Nb2W4PtAl (space group Pm)
functional: r2SCAN meta-GGA
atomic volume: 16.1 Å3/atom